Q: What does RPBE on rescaled r2SCAN geometries give for the V-N pair (V on Cu's site and interstitial N) in copper (Cu) (space group No. 225) (108-site supercell) (remark: not checked against measurements; only an order of magnitude, with no vibrational entropy)?
A: The base-10 logarithm of the mass-action constant for pair formation at 100 °C (dilute solution, concentrations per host atom) is 20.6 and the base-10 logarithm of the mass-action constant for pair formation at 400 °C (dilute solution, concentrations per host atom) is 11.8.

Task: estimate the RPBE on rescaled r2SCAN geometries result for the Ti-Cl pair (Ti on Ru's site and Cl off-centre on a vacant Ru site) in ruthenium metal (Ru) (space group No. 194) (96-site supercell) (remark: not checked against measurements; may include binding to the vacancy beside Cl; only an order of magnitude, with no vibrational entropy).
Answer: base-10 logarithm of the mass-action constant for pair formation at 100 °C (dilute solution, concentrations per host atom) 5.1 and base-10 logarithm of the mass-action constant for pair formation at 400 °C (dilute solution, concentrations per host atom) 3.1

Q: What does PBEsol on rescaled r2SCAN geometries give for the Pt-O pair (Pt on Ni's site and O off-centre on a vacant Ni site) in nickel monosilicide (NiSi) (space group No. 62) (MnP type structure, 96-site supercell) (remark: not checked against measurements; may include binding to the vacancy beside O; the interaction reaches far, so further shells and periodic images may matter; only an order of magnitude, with no vibrational entropy)?
A: The base-10 logarithm of the mass-action constant for pair formation at 100 °C (dilute solution, concentrations per host atom) is 2.6 and the base-10 logarithm of the mass-action constant for pair formation at 400 °C (dilute solution, concentrations per host atom) is 2.0.